First-principles data

| compound | symmetry | case | theory | result |
|---|---|---|---|---|
| Ba3Cu2Si4 | C2/m | - | r2SCAN | N(E) within ~0.4 eV of E_F 0.508 states/eV per atom |
| rhombohedral Hf-Rh-Al compound Hf₂RhAl₃ | R3̄m | neutral Al-on-Rh antisite defect, supercell of 24 atoms | optB86b-vdW | N(E) within ~0.4 eV of E_F 0.736 states/eV per atom |
| tetragonal CaPb₃Cu₄As₄F₄ | I4mm | - | HSE06 | N(E) within ~0.4 eV of E_F 0.278 states/eV per atom; alloy formation enthalpy from the P4/nmm parent compounds CaCuAsF and PbCuAsF -2.613 meV/atom |
| rhombohedral Ta₂Nb₂CrC₅ (tantalum niobium chromium carbide) | R3̄m | Ti substitutional on Ta, substitution level 1/8 | r2SCAN | N(E) within ~0.4 eV of E_F 0.289 states/eV per atom; DOS spin polarization near E_F 1.71 %; total magnetization of the cell 8.985 μB; highest spin moment of any atom 2.268 μB |
| rhombohedral Y-Pd-Al compound YPd₄Al₃ | R3̄m | neutral Pd-on-Y antisite defect, supercell of 32 atoms | r2SCAN | N(E) within ~0.4 eV of E_F 0.367 states/eV per atom |
| monoclinic ordered W₀.₇₅Mo₀.₂₅ | C2/m | Nb substitutional on Mo, substitution level 1/8 | PBEsol | N(E) within ~0.4 eV of E_F 0.506 states/eV per atom |
| tetragonal V-Rh compound V₇Rh | I4/mmm | Zr substitutional on vanadium (next to 1 Rh and 13 V), substitution level 1/28 | r2SCAN | N(E) within ~0.4 eV of E_F 1.016 states/eV per atom |
| hexagonal Zr₂InN (zirconium indium nitride) | P6₃/mmc | - | HSE06 | N(E) within ~0.4 eV of E_F 0.324 states/eV per atom |
| Sr3Zn2Sn2 | Immm | neutral Sr vacancy (12-fold site), 35-atom cell | HSE06 | N(E) within ~0.4 eV of E_F 0.386 states/eV per atom |
| Ba2Mg3Zn | R-3m | - | vdW-DF2 | N(E) within ~0.4 eV of E_F 0.937 states/eV per atom |
| orthorhombic Ca-Ag compound CaAg₂ | Imma | - | r2SCAN | N(E) within ~0.4 eV of E_F 0.392 states/eV per atom |
| tetragonal Sc-Pd-Pb compound Sc₂Pd₂Pb | P4/mbm | - | LDA | N(E) within ~0.4 eV of E_F 0.531 states/eV per atom |
| tetragonal Au₄GaSnSb₂ (gold gallium tin antimonide) | I4/mmm | neutral Ga vacancy, supercell of 32 atoms | HSE06 | N(E) within ~0.4 eV of E_F 0.391 states/eV per atom |
| orthorhombic Ti-Ta-Co-Al compound Ti₂Ta₂CoAl₇ | Imm2 | - | HSE06 | N(E) within ~0.4 eV of E_F 0.351 states/eV per atom; DOS spin polarization near E_F -3.83 %; highest spin moment of any atom 1.942 μB |
| monoclinic ordered CaMg₀.₅Zn₀.₅Bi₂ | C2 | Au substitutional on Zn, substitution level 1/4 | r²SCAN+SOC | N(E) within ~0.4 eV of E_F 0.194 states/eV per atom |
| tetragonal Co-Ni-Cu compound CoNi₂Cu | P4/mmm | - | PBEsol | N(E) within ~0.4 eV of E_F 0.985 states/eV per atom; DOS spin polarization near E_F -54.37 %; highest spin moment of any atom 1.699 μB |
| tetragonal Ba-Au-Al compound Ba₃Au₄Al₄ | I4̄2m | - | TASK | N(E) within ~0.4 eV of E_F 0.591 states/eV per atom |
| orthorhombic Hf₃Ti₂C₂N₃ | Imm2 | neutral C vacancy (next to 2 Hf and 4 Ti), supercell of 50 atoms | PBEsol | N(E) within ~0.4 eV of E_F 0.302 states/eV per atom |
| tetragonal Ti-Ag compound Ti₂Ag | I4/mmm | Re substitutional on Ti, substitution level 1/18 | MS1 | N(E) within ~0.4 eV of E_F 0.844 states/eV per atom |
| tetragonal La-Co-Al compound LaCoAl₆ | P4/mmm | Ge substitutional on Al (5-fold site), substitution level 1/24 | SCAN+rVV10 | N(E) within ~0.4 eV of E_F 0.346 states/eV per atom |
| orthorhombic Ti₅C₄N | Immm | - | PBEsol | N(E) within ~0.4 eV of E_F 0.209 states/eV per atom |
| monoclinic Fe-Co-Al compound FeCo₆Al₅ | C2/m | Ga substitutional on Al (site 3 of 3), substitution level 1/15 | HSE06 | N(E) within ~0.4 eV of E_F 0.356 states/eV per atom; DOS spin polarization near E_F -12.29 %; total magnetization of the cell 23.43 μB; highest spin moment of any atom 3.272 μB |
| L21 FeCo₂Ga | - | Zn substitutional on Fe, substitution level 1/8 | PBEsol | N(E) within ~0.4 eV of E_F 0.516 states/eV per atom; DOS spin polarization near E_F -2.71 %; total magnetization of the cell 34.36 μB; highest spin moment of any atom 2.763 μB |
| orthorhombic Mo₅WGe₆Si₆ | Amm2 | - | r²SCAN+rVV10 | N(E) within ~0.4 eV of E_F 0.137 states/eV per atom; alloy formation enthalpy from the Fmm2 parent compounds WGeSi and MoGeSi -0.880 meV/atom |
| WTi2SnS8 | C2/m | neutral Sn-on-Ti antisite, 36-atom cell | rev-vdW-DF2 | N(E) within ~0.4 eV of E_F 0.347 states/eV per atom |
| tetragonal Ba₂Au₂Al₆Si₃ (barium gold aluminum silicide) | I4mm | neutral Al vacancy (5-fold site), supercell of 26 atoms | HSE06 | N(E) within ~0.4 eV of E_F 0.270 states/eV per atom |
| Sr2PtZn3Ga4 | C222 | Au substituting for Zn (5-fold site), 1 in 9 | vdW-DF-cx | N(E) within ~0.4 eV of E_F 0.427 states/eV per atom |
| tetragonal Nb-Au compound Nb₃Au₂ | I4/mmm | Zn substitutional on Au, substitution level 1/10 | r²SCAN+D3(BJ)-ATM+SOC | N(E) within ~0.4 eV of E_F 0.591 states/eV per atom |
| cubic Ta-Co compound TaCo₂ | Fd3̄m | - | r²SCAN-L | N(E) within ~0.4 eV of E_F 1.355 states/eV per atom; DOS spin polarization near E_F -15.34 %; highest spin moment of any atom 0.361 μB |
| trigonal ordered Ta₁.₅Nb₁.₅WC₂ | P3m1 | P substitutional on C (next to 3 Nb and 3 W), substitution level 1/16 | HSE06 | N(E) within ~0.4 eV of E_F 0.296 states/eV per atom |
| SbPTe3 | C2/m | - | OFR2 | N(E) within ~0.4 eV of E_F 0.168 states/eV per atom |
| cubic Ti₄Cu₂O (titanium copper oxide) | Fd3̄m | Ge substitutional on Cu, substitution level 1/8 | r2SCAN | N(E) within ~0.4 eV of E_F 0.683 states/eV per atom; DOS spin polarization near E_F -15.90 %; total magnetization of the cell 5.646 μB; highest spin moment of any atom 0.480 μB |